Q: What does r²SCAN give for tetragonal Sc3AgIn2 (P4/mmm)?
A: The calculated energy gap is 0.00 eV.

Q: What does r²SCAN give for a tetragonal Mg2ZnN2(100) slab (I4/mmm) (slab thickness = 7.8 Å) (remark: doubtful)?
A: The WF is 3.81 eV.

Task: estimate the r²SCAN result for a tetragonal MgZr3N4(100) slab (I4/mmm) (slab thickness = 6.8 Å).
Answer: calculated energy gap 0.00 eV

Q: What does GGA-PBEsol give for cubic ordered Mg0.25Cd1.75Si (P-43m) (remark: doubtful)?
A: The refractive index n (λ = 589 nm) is 4.575, the extinction coefficient κ (λ = 589 nm) is 3.870 and the refractive index n (λ = 193 nm) is 0.427.

Task: estimate the GGA-PBEsol result for lanthanum-site yttrium (Y_{La}) in rhombohedral La2Ru3Co (R-3m) (1 out of 8) (remark: doubtful).
Answer: total magnetization of the cell 2.78 μB

Q: What does r2SCAN+rVV10 give for silver-site gold (Au_{Ag}) in orthorhombic SrPtAgGa2 (Cmme) (1 out of 6)?
A: The D(E) averaged from about 0.4 eV below to about 0.4 eV above EF is 0.492 states/eV per atom.

Q: What does HSE give for Co3PtNi2 (P3m1)?
A: The magnetic moment is 1.30 Bohr magnetons per atom.

Task: estimate the PET-OMat-S (machine-learned potential) result for Sn substituting for In (site 1 of 4) in In4Al3PAs6 (R3m) (1 in 12).
Answer: substitutional energy 0.57 eV

Q: What does PET-OMat-S (machine-learned potential) give for Ta4Ru5Co (C2/m)?
A: The bulk modulus B is 248 GPa.

Task: estimate the HSE result for a hexagonal EuPdP(11-20) slab (P63/mmc) (slab thickness = 8.2 Å).
Answer: maximum spin magnetic moment on a single atom 6.885 μB

Task: estimate the HSE result for a neutral vacancy on the lanthanum sublattice (V_{La}) (site 1 of 2) in tetragonal La2Pd2PAsO2 (P4mm) (32-atom supercell, referenced to the pure elements) (remark: doubtful: it includes the strain energy of another functional's geometry).
Answer: energy of formation 7.21 eV

Task: estimate the GGA-PBEsol result for orthorhombic Ba2SnBi2 (Cmc21).
Answer: formation enthalpy -0.74 eV per atom

Task: estimate the PET-MAD-S 1.6 (machine-learned potential) result for trigonal Sr2Ag6In (P-3m1).
Answer: C44 18.95 GPa, ν (Hill average) 0.393, polycrystalline longitudinal elastic wave velocity vl 3.075 km s⁻¹, speed of sound (shear waves, polycrystal) 1.290 km s⁻¹ and Debye temperature derived from elastic moduli 152.3 K

Task: estimate the GGA-PBEsol result for tetragonal In8Sn (I4/mmm).
Answer: calculated energy gap 0.00 eV

Q: What does r²SCAN give for a free-standing 2D crystal of monoclinic Nb2WS4Se2 (Cm) (1-layer-thick film) (remark: doubtful: it includes the strain energy of another functional's geometry)?
A: The formation enthalpy is -1.01 eV per atom.

Task: estimate the SOGGA result for rhombohedral Ca2LaBiO6 (R-3).
Answer: calculated direct band gap 2.796 eV